Within HSE06 hybrid DFT, O14S4Te (space group P21/c, #14) is found to have a calculated band gap E_g of 5.2 eV. Li3Ba2MgSb4 (space group P-4m2) was studied in r²SCAN+rVV10, where its calculated band gap E_g equals 0.0 eV. Ag8Al7O16Zn (space group P-3m1, #164) was studied in r²SCANh, where its calculated band gap E_g equals 0.0 eV. Within HSE06 hybrid DFT, Ca3Ga2N4 (space group C2/c, #15) is found to have a calculated band gap E_g of 3.2 eV. Ca4O5Zn (space group C2/m, #12) was studied in HSE06 hybrid DFT, where its calculated band gap E_g equals 5.0 eV. AgZn2InS4 (space group I-42m) was studied in HSE06 with spin-orbit coupling, where its calculated band gap E_g equals 2.2 eV. Measurements on Ag0.5In0.5ZnS2 (alloy) find an optical gap of 1.95 eV (solid solution of ZnS and AgInS2). Within r²SCANh, Sr3Zr4Sn(AsO4)8 (space group C2) (no spin) is found to have a calculated band gap E_g of 4.6 eV. BiSc2Se (space group R-3m, #166) was studied in DFT (PBEsol), where its calculated band gap E_g equals 0.0 eV. O8TiW2 (space group P2/c, #13) was studied in DD-r²SCANH with spin-orbit coupling, where its calculated band gap E_g equals 4.1 eV. B2S4Sr (space group P21/c, #14) was studied in HSE06 hybrid DFT, where its calculated band gap E_g equals 3.8 eV. Within HSE06 hybrid DFT, fayalite (Fe2O4Si) is found to have a calculated band gap E_g of 3.0 eV. CdI6Tl4 (space group P4/mnc, #128) was studied in r²SCAN+rVV10, where its calculated band gap E_g equals 2.3 eV. When it is measured, the band gap is 2.8 eV (direct). Within HSE06+D3, AsGaSZn (space group Pmm2, #25) is found to have a calculated band gap E_g of 1.2 eV. CsGaSe2-mC16 (space group C2/c, #15) was studied in DD-r²SCANH with spin-orbit coupling, where its calculated band gap E_g equals 4.4 eV. Within HSE06 hybrid DFT, Ag2Br6Os (space group R-3, #148) is found to have a calculated band gap E_g of 1.2 eV. As4Nb2O15 (space group P21, #4) was studied in HSE06 hybrid DFT, where its calculated band gap E_g equals 5.4 eV. Within HSE06 hybrid DFT, As8In7RhS32 (space group I-4, #82) is found to have a calculated band gap E_g of 1.7 eV. GeIn4Sb2Te (space group I-42m, #121) was studied in HSE06 hybrid DFT, where its calculated band gap E_g equals 0.4 eV. Ag2Ga2STe3 (space group C2, #5) was studied in G0W0 with spin-orbit coupling, where its calculated band gap E_g equals 1.4 eV. Within G0W0 with spin-orbit coupling, CI2Y2 (space group P-3m1, #164) is found to have a calculated band gap E_g of 1.3 eV. Within HSE06 hybrid DFT, O72TeW5Y36 (space group P-1, #2) is found to have a calculated band gap E_g of 4.6 eV. Within r2SCAN meta-GGA, ordered Ge0.5Si0.5Se2 (space group I-4, #82) is found to have a calculated band gap E_g of 1.9 eV. MgO (space group Fm-3m) was studied in DD-RSH-CAM, where its calculated band gap E_g equals 8.6 eV. Experiment gives it a band gap of 7.7 eV (direct, optical). Within r2SCAN meta-GGA, GaPd7Sb16Sm8 (space group I-4m2, #119) (spin-unpolarized) (remark: 4f levels left out) is found to have a calculated band gap E_g of 0.0 eV. RaSm2Mo4O16 (space group C2/c) was studied in HSE06 hybrid DFT (remark: 4f levels left out), where its calculated band gap E_g equals 5.0 eV. Within HSE06 hybrid DFT, BMgO3Rb (space group P213, #198) is found to have a calculated band gap E_g of 6.2 eV. Within HSE06 hybrid DFT, Ba4CoNbO8 (space group Cmmm, #65) is found to have a calculated band gap E_g of 3.1 eV. IrLa2Ni3Si4 (space group P4mm, #99) was studied in r2SCAN meta-GGA, where its calculated band gap E_g equals 0.0 eV. SSb4Y5 (space group I4/m, #87) was studied in r2SCAN meta-GGA, where its calculated band gap E_g equals 0.0 eV. ordered Cd0.875Zn0.125Te (space group F-43m, #216) was studied in DD-r²SCANH with spin-orbit coupling, where its calculated band gap E_g equals 1.6 eV. Within r2SCAN meta-GGA, Al2Ca3Ge3 (space group Pnma, #62) is found to have a calculated band gap E_g of 0.0 eV. Within HSEsol, K8Ag8Bi7AlCl40 (space group P-1) is found to have a calculated band gap E_g of 3.6 eV.